Within SevenNet-l3i5 (machine-learned potential), In3B3As2Sb4 in P3m1, #156 is found to have a formation energy of 0.25 eV per atom.
Within HSE06+D3, As4SeS3Br4 in Cm, #8 is found to have a density of 3.976 g/cm^3, an average nearest-neighbour interatomic distance of 2.396 Å, a cell length a of 12.48 Å, a unit-cell edge length b of 7.616 Å, a c of 9.330 Å and an interaxial angle β in the conventional cell of 131.6 degrees.